Within r2SCAN+rVV10 with HSE06 band edges, N on Se's site in SiSeS (space group P21/c) (in the growth that favours it most) (remark: further charges may be stable) is found to have an E_f(q = 0, EF = E_VBM) of 2.39 eV and an E_f(q = -1, EF = E_VBM) of 3.49 eV. An oxygen vacancy (V_O) in BaSr₂(AsO₄)₂ (space group R3̄m) (site 18h at 0.16 0.84 0.56, in the growth that favours it most) was studied in r2SCAN with HSE06 band edges (remark: further charges may be stable; The perfect crystal gains by a distortion that a defect or a carrier set off in another calculation, so it is probably unstable at 0 K, and these numbers are for the undistorted form), where its E_f(q = +2, EF = E_VBM) equals -4.77 eV, its E_f(q = +1, EF = E_VBM) equals -2.04 eV and its E_f(q = 0, EF = E_VBM) equals 0.07 eV. Within r2SCAN with HSE06 band edges, magnesium replacing lanthanum (Mg_La) in LaZnPO (space group P4/nmm) (in the growth that favours it most) is found to have an E_f(q = 0, EF = E_VBM) of 2.11 eV and an E_f(q = -1, EF = E_VBM) of 2.12 eV. Cobalt replacing magnesium (Co_Mg) in Mg₂SiSe₄ (space group Pnma) (site 4a at 0 0 0, in the growth that favours it most) was studied in r2SCAN with HSE06 band edges, where its E_f(q = +2, EF = E_VBM) equals 0.25 eV, its E_f(q = +1, EF = E_VBM) equals -0.35 eV, its E_f(q = 0, EF = E_VBM) equals 0.32 eV and its E_f(q = -1, EF = E_VBM) equals 2.45 eV. Within r2SCAN with HSE06 band edges, oxygen replacing nitrogen (O_N) in YSi₃N₅ (space group P2₁2₁2₁) (site 4a at 0.18 0.7 0.7, in the growth that favours it most) is found to have an E_f(q = +1, EF = E_VBM) of -1.96 eV and an E_f(q = -1, EF = E_VBM) of 6.17 eV. Interstitial Si in chalcopyrite ZnSiP2 (space group I-42d) (in the growth that favours it most) was studied in r2SCAN with HSE06 band edges, where its E_f(q = -2, EF = E_VBM) equals 8.49 eV. Within r2SCAN+rVV10 with HSE06 band edges, a gallium vacancy (V_Ga) in CuAu-type InGaAs₂ (in the growth that favours it most) (remark: further charges may be stable) is found to have an E_f(q = +1, EF = E_VBM) of 1.77 eV, an E_f(q = 0, EF = E_VBM) of 2.40 eV, an E_f(q = -1, EF = E_VBM) of 3.03 eV, an E_f(q = -2, EF = E_VBM) of 3.46 eV and an E_f(q = -3, EF = E_VBM) of 3.94 eV. A nitrogen vacancy (Vac_N) in Ba₂VN₃ (space group Cmce) (site 8f at 0 0.1 0.37, in the growth that favours it most) was studied in r2SCAN with HSE06 band edges (remark: further charges may be stable), where its E_f(q = +2, EF = E_VBM) equals -2.17 eV, its E_f(q = +1, EF = E_VBM) equals -1.22 eV and its E_f(q = 0, EF = E_VBM) equals 1.17 eV. Vanadium replacing magnesium in Na₆MgS₄ (space group P6₃mc) (in the growth that favours it most) was studied in r2SCAN with HSE06 band edges, where its E_f(q = +3, EF = E_VBM) equals -2.57 eV, its E_f(q = +2, EF = E_VBM) equals -2.46 eV, its E_f(q = +1, EF = E_VBM) equals -1.65 eV, its E_f(q = 0, EF = E_VBM) equals 1.04 eV and its E_f(q = -1, EF = E_VBM) equals 5.15 eV. Within r2SCAN with HSE06 band edges, a native magnesium interstitial (Mgᵢ) in β-magnesium sulfate (in the growth that favours it most) (remark: further charges may be stable) is found to have an E_f(q = +2, EF = E_VBM) of -5.18 eV, an E_f(q = +1, EF = E_VBM) of -0.33 eV and an E_f(q = 0, EF = E_VBM) of 3.73 eV. Within r2SCAN with HSE06 band edges, O vacancy in ZnPt3O6 (space group Cmmm) (site 8p at 0.21 0.37 0, in equilibrium with the phases into which the crystal would decompose) (remark: further charges may be stable) is found to have an E_f(q = 0, EF = E_VBM) of 1.38 eV and an E_f(q = -1, EF = E_VBM) of 1.89 eV. Aluminum on the calcium site (Al_Ca) in Ca₃AlN₃ (space group P2₁/c) (site 4e at 0.35 0.72 0.8, in the growth that favours it most) was studied in r2SCAN with HSE06 band edges (remark: further charges may be stable), where its E_f(q = +1, EF = E_VBM) equals -0.45 eV and its E_f(q = -1, EF = E_VBM) equals 5.72 eV. Magnesium replacing indium (Mg_In) in In₂GeS₄ (space group Pnma) (site 4c at 0.12 0.25 0.64, in the growth that favours it most) was studied in r2SCAN with HSE06 band edges (remark: further charges may be stable), where its E_f(q = +1, EF = E_VBM) equals 0.82 eV and its E_f(q = -1, EF = E_VBM) equals 1.03 eV. Within r2SCAN+rVV10 with HSE06 band edges, F on Se's site in Ag3SbSe2S2 (space group C2) (in the growth that favours it most) is found to have an E_f(q = +1, EF = E_VBM) of 0.57 eV and an E_f(q = -1, EF = E_VBM) of 2.05 eV. Within r2SCAN+rVV10 with HSE06 band edges, oxygen on the chlorine site (O_Cl) in ScOCl (scandium oxychloride) (space group Pmmn) (in the growth that favours it most) is found to have an E_f(q = +1, EF = E_VBM) of 1.50 eV, an E_f(q = 0, EF = E_VBM) of 2.60 eV and an E_f(q = -1, EF = E_VBM) of 4.22 eV. Cobalt replacing gold (Co_Au) in K₃Au₃Sb₂ (space group R3̄m) (in the growth that favours it most) was studied in r2SCAN+rVV10 with HSE06 band edges, where its E_f(q = +1, EF = E_VBM) equals 0.56 eV, its E_f(q = 0, EF = E_VBM) equals 0.90 eV and its E_f(q = -1, EF = E_VBM) equals 2.81 eV.